a-HfO2 slab with 6.7 surface OH per nm², reaction [CHO2]* + HfCl4 → Cl* + [CHO2]HfCl3* at a full inhibitor layer of HCOOH (bound by HCOOH + OH* → CHO2* + H2O; 6.7 per nm²), 1.19 nm² supercell by rev-vdW-DF2//r2SCAN+rVV10 (remark: not checked against measurements; in the adsorbed product the ligand only bridges to the surface; one patch of a glass that a learned potential made) → ΔE_rxn (separated reactants → adsorbed products) -0.92 eV
a-Si3N4 surface at coverages of 4.3 nm⁻² for F and 4.3 nm⁻² for NH, bis(cyclopentadienyl)ruthenium adsorbed, 1.16 nm² supercell by r2SCAN+rVV10 (remark: not checked against measurements; one patch of a glass that a learned potential made; the slab has a lower form) → molecular adsorption energy (negative if bound) -0.67 eV
amorphous WO3 with 4.1 OH/nm² (model of the native oxide on W), reaction [C4H9O3P]H* + Ru(EtCp)2 → [C4H9O3P]Ru(EtCp)* + EtCpH (Ru(EtCp)2 = bis(ethylcyclopentadienyl)ruthenium) at a full inhibitor layer of butylphosphonic acid (bound by BuPO3H2 + OH* → PC4H10O3* + H2O; 1.4 per nm²), 1.46 nm² supercell by optB88-vdW//r2SCAN+rVV10 (remark: not checked against measurements; an electron may have moved between the precursor and the surface; may be too low, as electrons probably enter the slab's coarsely sampled conduction band; one patch of a glass that a learned potential made) → transition-state level, with the zero of energy at the separated reactants 1.09 eV
OCH3-covered SiO2(101) in the α-cristobalite phase with an areal density of 4.9 OCH3/nm², MoCl5 adsorbed, 1.63 nm² supercell by r2SCAN+rVV10 (remark: not checked against measurements) → molecular adsorption energy (negative if bound) -0.82 eV
bare Cu(111), reaction [C6H5N]H* + Cu(hfac)2 → [C6H5N]Cu(hfac)* + Hhfac (Cu(hfac)2 = bis(hexafluoroacetylacetonato)copper) at a full inhibitor layer of aniline (bound by aniline → C6H6N* + ½ H2; 5.4 per nm²), 1.48 nm² cell, gas at 10 Pa by transition-state theory on optB88-vdW//r2SCAN+rVV10 (remark: not checked against measurements; a lower path may exist; crowded by its periodic images; from a constrained structure, not a true saddle; with estimated vibrations) → Arrhenius activation energy referenced to the adsorbed state at 250 °C 6.30 eV, log10 of the surface reaction rate constant relative to the adsorbed state, k in s⁻¹, T = 250 °C -46.7
silicon (100) surface, 2×1 dimer reconstruction, with one hydrogen atom on each dimer atom, reaction Si-H* + MoO2Cl2 → Si-MoO2Cl* + HCl (with one of its O inserted into a bond of the surface), cell footprint 1.18 nm², gas pressure set to 10 Pa by transition-state theory on rev-vdW-DF2//r2SCAN+rVV10 (remark: this method missed its lab check on sticking probabilities; a lower, reacted state exists; a spin crossing wasn't calculated; a structure isn't fully relaxed; other bonds change too; the saddle may be that of another motion; with estimated vibrations) → Arrhenius activation energy referenced to the adsorbed state at 250 °C 1.09 eV, log10 of the surface reaction rate constant relative to the adsorbed state, k in s⁻¹, T = 250 °C 2.5, lg(k_rev/s⁻¹), T = 250 °C 9.7, log10 of the reaction probability at 250 °C -11.4
bare Mo(110), reaction MoO2Cl2 → MoO2Cl* + Cl* at a full inhibitor layer of tris(dimethylamino)(methyl)silane (bound by SiMe(NMe2)3 → SiC5H15N2* + C2H6N*; 1.3 per nm²), less one molecule per cell,, 1.54 nm² cell, gas at 10 Pa by transition-state theory on rev-vdW-DF2//r2SCAN+rVV10 (remark: not checked against measurements; an upper limit; with estimated vibrations) → log10 of the net rate per site in s⁻¹ at 250 °C, ignoring competing reactions 4.2, log10 of the net rate per site in s⁻¹ at 400 °C, ignoring competing reactions 4.2, log10 of the net rate per site in s⁻¹ at 550 °C, ignoring competing reactions 4.1
bare TiN(100), reaction Rh(acac)3 → Rh(acac)2* + acac* (Rh(acac)3 = tris(acetylacetonato)rhodium), 1.78 nm² cell by RPBE//r2SCAN+rVV10 (remark: r2SCAN+rVV10 missed its lab check on barriers; a higher saddle may lie on the way; crowded by its periodic images; the adsorbed molecule has a nearly broken bond) → E_a from the adsorbed state -0.03 eV
a-Al2O3 slab with 7.2 surface OH per nm², reaction O-H* + MoO2Cl2 → O-MoO2Cl* + HCl at a full inhibitor layer of butylsilane (bound by SiH3(nBu) + H* → SiC4H11* + H2; 2.7 per nm²), less one molecule per cell,, 1.11 nm² supercell by ωB97M-V//r2SCAN+rVV10 (remark: not checked against measurements; a higher saddle may lie on the way; an unconfirmed saddle; one patch of a glass that a learned potential made; the slab has a lower form) → transition-state level, with the zero of energy at the separated reactants -0.29 eV, E_a from the adsorbed state 0.44 eV
bare Ru(0001) surface, reaction [C4H9O3Si]H* + RuO4 → [C4H9O3Si]RuO3(OH)* at a full inhibitor layer of butyltrihydroxysilane (bound by Si(nBu)(OH)3 → SiC4H11O3* + ½ H2; 5.1 per nm²), less one molecule per cell,, cell footprint 1.57 nm², gas pressure set to 10 Pa by transition-state theory on rev-vdW-DF2//r2SCAN+rVV10 (remark: not checked against measurements; from a constrained structure, not a true saddle; other bonds change too; the adsorbed precursor is ionized, so this holds only at about one per cell; the reference layer relaxed to a lower form; the top may be a constrained point on the way into the layer; with estimated vibrations) → log10 of the net rate per site in s⁻¹ at 150 °C, ignoring competing reactions 4.3, log10 of the net rate per site in s⁻¹ at 250 °C, ignoring competing reactions 4.3, log10 of the net rate per site in s⁻¹ at 350 °C, ignoring competing reactions 4.2
model Ru native oxide: disordered RuO2 overlayer on Ru(0001), 3.8 OH per nm², reaction O-H* + Zr(NMe2)4 → O-Zr(NMe2)3* + HNMe2 (Zr(NMe2)4 = tetrakis(dimethylamido)zirconium), 1.57 nm² supercell by RPBE//r2SCAN+rVV10 (remark: r2SCAN+rVV10 missed its lab check on barriers; its electronic state is in doubt; one patch of a glass that a learned potential made) → transition-state level, with the zero of energy at the separated reactants 0.01 eV
hydroxylated monoclinic ZrO2(-111), with 4.5 bridging OH per nm², carrying the product of Ru(acac)2(CO)2 → Ru(acac)(CO)2* + acac*, reaction Ru(acac)(CO)2* + H2 → RuH(CO)2* + Hacac, 1.33 nm² supercell by optB88-vdW//r2SCAN+rVV10 (remark: not checked against measurements; a higher saddle may lie on the way; the precursor's own reaction is doubtful) → E_a from the adsorbed state 1.41 eV, transition-state level, with the zero of energy at the separated reactants 1.28 eV
4H-SiC(0001) with 1 ML of OH (one atop each surface Si), reaction Ru(dmbd)(CO)3 → Ru(dmbd)(CO)2* + CO (Ru(dmbd)(CO)3 = tricarbonyl(2,3-dimethylbutadiene)ruthenium), cell footprint 0.98 nm², gas pressure set to 10 Pa by transition-state theory on optB88-vdW//r2SCAN+rVV10 (remark: r2SCAN+rVV10 missed its lab check on sticking probabilities; from a constrained structure, not a true saddle; on the hexagonally stacked one of this polytype's two terraces; with estimated vibrations) → Arrhenius activation energy referenced to the adsorbed state at 250 °C 1.95 eV, log10 of the surface reaction rate constant relative to the adsorbed state, k in s⁻¹, T = 250 °C -7.7, log10 of the reaction probability at 250 °C -19.6
bare TiSi2(001) in the C54 phase, dimethylbis(methylcyclopentadienyl)hafnium adsorbed, 1.57 nm² supercell by r2SCAN+rVV10 (remark: not checked against measurements; includes a rearrangement of the surface; the slab has a lower form) → molecular adsorption energy (negative if bound) -1.75 eV
amorphous MoO3 with an OH density of 4.1 nm⁻², as a model of native Mo oxide, reaction Ru(EtCp)2 → C14H17Ru* + H* (by C-H scission; Ru(EtCp)2 = bis(ethylcyclopentadienyl)ruthenium) at a full inhibitor layer of acetic acid (bound by AcOH + OH* → C2H3O2* + H2O; 4.1 per nm²), 1.46 nm² supercell by rev-vdW-DF2//r2SCAN+rVV10 (remark: not checked against measurements; a structure isn't fully relaxed; one patch of a glass that a learned potential made; other bonds change too; the reference layer relaxed to a lower form) → transition-state level, with the zero of energy at the separated reactants 0.26 eV, E_TS(inhibited) − E_TS(uninhibited), each at its best site 0.00 eV, ΔE_rxn (separated reactants → adsorbed products) 0.03 eV
bare Co(0001) surface, reaction Ru(acac)2(CO)2 → Ru(acac)2(CO)* + CO* (Ru(acac)2(CO)2 = bis(acetylacetonato)dicarbonylruthenium), cell footprint 1.47 nm², gas pressure set to 10 Pa by transition-state theory on optB88-vdW//r2SCAN+rVV10 (remark: r2SCAN+rVV10 missed its lab check on sticking probabilities; crowded by its periodic images; the adsorbed molecule has a nearly broken bond; with estimated vibrations) → log10 of the net rate per site in s⁻¹ at 150 °C, ignoring competing reactions 4.1, log10 of the net rate per site in s⁻¹ at 250 °C, ignoring competing reactions 4.1, log10 of the net rate per site in s⁻¹ at 350 °C, ignoring competing reactions 4.0, log10 of the net rate per site in s⁻¹ at 450 °C, ignoring competing reactions 3.6